crystal	system	theory	remark	2D density of O(film)···Pt(electrode) close contacts [per nm²]	closest O(film)···Pt(electrode) contact [angstrom]	mean contact distance d(O_film–Pt_electrode) [angstrom]	2D density of Hf(film)···Pt(electrode) close contacts [per nm²]	closest Hf(film)···Pt(electrode) contact [angstrom]	mean contact distance d(Hf_film–Pt_electrode) [angstrom]
a shorted capacitor of polar (Pca21) Hf0.5Zr0.5O2 (111) between Pt(111) electrodes	6 cation planes thick, ordered alloy, fcc Pt strained to fit the film, abrupt single-domain model, polarization counted from cubic fluorite, with W in place of all the outermost cations and 1 O added for each outermost cation at its top interface, polarized away from the top interface, at the interface that the polarization points toward	r²SCAN+rVV10	not checked against measurements; an electrode reconstructed; the film became distorted at an interface	6.6	2.07	2.15	13.3	2.84	3.27